Computed values

Formula; System; Theory; Remark; Infrared intensity (per cell, field normal to the surface) [km/mol]
Si(100)-(2×1):H with one H bonded to each Si of every dimer; band of the Si-H stretch of SiH bonded to three Si (4 modes per cell) at the reacting site after the step Si-H* + MoCl5 → Si-MoCl4* + HCl, in-plane cell area of 1.2 nm²; r2SCAN+rVV10; "not checked against measurements; this method's intensities are noisy on Si and Ge, and weak ones by twofold or more; the product may have lower forms"; 17